{"compound": "GeSi9", "space_group": "I-4", "method": "r2SCAN", "crystallographic density Dx [g/cc]": 2.66, "energy above the convex hull of competing phases [meV per atom]": 2, "cohesive energy [eV atom⁻¹]": 4.59}
{"compound": "RbNaTeO3", "space_group": "P2_1/c", "method": "r2SCAN+rVV10", "crystallographic density Dx [g/cc]": 4.40, "energy above the convex hull of competing phases [meV per atom]": 32, "cohesive energy [eV atom⁻¹]": 3.79}
{"compound": "In7HfV7O28(CO4)", "space_group": "Cm", "method": "PBEsol", "crystallographic density Dx [g/cc]": 4.90, "energy above the convex hull of competing phases [meV per atom]": 46}
{"compound": "In2TiO5", "space_group": "Cmcm", "method": "r2SCAN+rVV10", "crystallographic density Dx [g/cc]": 5.60, "energy above the convex hull of competing phases [meV per atom]": 82, "cohesive energy [eV atom⁻¹]": 5.44, "experiment": "In2TiO5 (Pnma): density = 6.25 g/cm³ (measured density)"}